Simulation summary

When CO(ads) on freestanding ML-MoS2 (not dissociated, surface concentration 0.72E14 cm-2) is calculated with r²SCAN+rVV10, the closest-contact distance between adsorbate C and surface S atoms not bonded to each other is 3.52 Å and the maximum change in C–O bond length upon adsorption is 0.000 Å.